r2SCAN+rVV10 run on CaNi [P6_3/mmc] finished: V/N = 24.3 A^3/atom
r2SCAN+rVV10 run on Ba2GeTe2S2 [P21/m], (001) surface, ending in Ba over Te and 2 S, from the bulk band edges finished: VBM depth below vacuum = 3.70 eV
DFT-r2SCAN run on Ir3Si2(0001) [P-3m1], outermost layer Ir, subsurface Si finished: work function Φ = 4.90 eV
r2SCAN+rVV10 run on CdZnSe2 [I-42d], (101) surface, ending in half a plane of Se over Zn, from the bulk band edges finished: electron affinity (EA) = 5.12 eV
r2SCAN with HSE06 band edges run on normal spinel Mg2TiO4 [Fd-3m], Li on Mg's site, in the growth that favours it most (remark: further charges may be stable) finished: defect formation energy ΔH_D,q (q = 0, E_F = E_V) = 2.17 eV, defect formation energy ΔH_D,q (q = -1, E_F = E_V) = 3.49 eV
DFT-HSE06 run on Mg5SeS4 [I4/mmm], interstitial Mg (remark: further charges may be stable) finished: ε(1+/2+) − E_v = 2.95 eV, E_c − ε(1+/2+) = 0.56 eV
DFT-r2SCAN run on W0.5Ta0.5 [Im-3m], randomly substituted solid solution finished: heat of formation = -0.07 eV atom⁻¹
r2SCAN+U run on RbMnP2O7(001) [P2_1/c], outermost layer a half-occupied layer of O, subsurface O, Rb, P, PO, O, Mn2O6, O, PO, P, Rb, O and 2 O, from the bulk band edges finished: electron affinity (EA) = 5.68 eV
r2SCAN+rVV10 run on Ba2As2S5(100) [Pca2_1], outermost layer S (out of AsS), subsurface As (out of AsS) and S, from the bulk band edges finished: VBM depth below vacuum = 5.55 eV
r2SCAN with HSE06 band edges run on Zn2TiO4 [P4322], interstitial Ti (remark: further charges may be stable) finished: ε(3+/4+) − E_v = 2.98 eV, E_c − ε(3+/4+) = 1.18 eV
r2SCAN+U run on PbNiF6(0001) [R-3], outermost layer a half-occupied layer of Ni, subsurface 3 F finished: Δz of surface Ni (positive away from the slab center) = -2.46 Å
DFT-r2SCAN run on CsCl-type PdIn, isolated Cu solute atom (remark: it replaces In) finished: ΔH_soln (at solute saturation) = 0.27 eV, volume change = -8.0 Å³ per solute atom